Simulation summary

Q: What does PBEsol give for trigonal Cu2GaInO4 (#164) (remark: doubtful)?
A: The ε_s is 10.1.

Q: What does PBEsol give for tetragonal Ba2CaSe2F2 (#115)?
A: The ε_s is 10.6.

Task: estimate the PBEsol result for rhombohedral CsLaS2 (#166).
Answer: ε_s 13.1

Q: What does PBEsol give for trigonal Fr3HCl2 (#164)?
A: The ε_s is 7.7.

Task: estimate the PBEsol result for trigonal ScLaAl2O6 (#164).
Answer: ε_s 21.7

Experimentally, CdS (P63mc) has a static permittivity of 9.53 (300 K, for longitudinal acoustic mode).
Q: What does PBEsol give for wurtzite cadmium(II) sulfide (#186) (started as wurtzite) (remark: doubtful)?
A: The ε_s is 9.6.

Q: What does PBEsol give for Mg2ScBiO6 (R3)?
A: The ε_s is 14.4.

Task: estimate the PBEsol result for rhombohedral Sc2In2GaN5 (#166).
Answer: ε_s 43.0

Q: What does PBEsol give for trigonal MgCd2S3 (#156)?
A: The ε_s is 8.5.

Q: What does PBEsol give for tetragonal Al5PAs2Sb2 (#119) (remark: doubtful)?
A: The ε_s is 12.5.

Q: What does r²SCAN give for tetragonal Na4UO5 (#87) (+0.75% uniaxial strain along [001])?
A: The ε_s is 10.9.

Q: What does PBEsol give for tetragonal calcium thioaluminate (#97) (-1.6% uniaxial strain along [100])?
A: The ε_s is 12.0.